{"compound": "Y2Au on Ge(111)", "method": "r²SCAN with HSE06 band edges", "remark": "this method failed its lab check", "electron barrier height [eV]": 0.62, "hole barrier height [eV]": 0.04}
{"compound": "Y substituting for Ni at the NiSi2(110)/Si(110) interface", "system": "1.59×10¹⁴ atoms/cm²", "method": "DFT-r2SCAN", "remark": "another sort of site lies lower; a lone dopant may differ; an idealized interface; this method failed its lab check", "ΦBn [eV]": 0.14, "barrier height for hole injection from the contact [eV]": 0.64}
{"compound": "AlGaAs2 covered by amorphous SiO2", "method": "r²SCAN with hybrid band edges", "remark": "a learned potential made the glass; this method failed its lab check", "CBO (insulator − the semiconductor) [eV]": 2.857, "VBO (semiconductor − the insulator) [eV]": 5.237}
{"compound": "GaN covered by amorphous Al0.8Ca0.2O1.4", "method": "r²SCAN with hybrid band edges", "remark": "a learned potential made the glass; this method failed a lab check: barrier for electrons", "CBO (insulator − the semiconductor) [eV]": 2.541}
{"compound": "oxygen at an interfacial interstitial position in the ZrSi2(010)/Si(001) contact", "system": "1.69×10¹⁴ atoms/cm²", "method": "DFT-HSE06", "remark": "an idealized interface; the same calculation in r2SCAN failed its lab check", "ΦBn [eV]": 0.31, "barrier height for hole injection from the contact [eV]": 0.84}
{"compound": "Cu(001) on BaO-ended BaTiO3(001) (cubic perovskite structure)", "method": "r²SCAN+rVV10 with HSE06 band edges", "electron barrier height [eV]": 2.33}
{"compound": "diamond(111)/NiAs interface", "method": "r²SCAN with HSE06 band edges", "remark": "this method failed its lab check", "electron barrier height [eV]": 4.35, "hole barrier height [eV]": 0.95}
{"compound": "Si(111)/Y3Si5 interface, with La segregated at the interface", "method": "r²SCAN with HSE06 band edges", "remark": "this method failed its lab check", "electron barrier height [eV]": 0.24, "hole barrier height [eV]": 0.88}